Calculations on a Mg-on-Mn substitution (Mg_Mn) in CuMnAs (space group P4/nmm) (1 in 8) with PBEsol yield a cell length a of 3.640 Å, a unit-cell parameter c of 6.339 Å, a mean dopant–neighbour distance over the 5 closest atoms of 2.658 Å and an atomic volume change ΔΩ/Ω_0 of 3.184 %. Calculations on neutral antisite Mg on the Ga sublattice (Mg_Ga) in Mg2FeGa3 (space group P6_3/mmc) (36-atom cell) with PBEsol yield a DOS near E_F (about ±0.4 eV) of 0.578 states/eV per atom, a spin polarization ratio near the Fermi energy of -15.46 %, a cell spin magnetic moment of 4.63 Bohr magnetons and a max. atomic spin moment m_s of 0.990 Bohr magnetons.